First-principles data

compound  theory  remark  ΔE_form [eV]
HfO₂ with an O vacancy on a threefold site next to Nb and La (Δμ(O) = −3 eV)  VASP (PBEsol, Makov-Payne)  Fermi level 2 eV below the conduction edge  1.95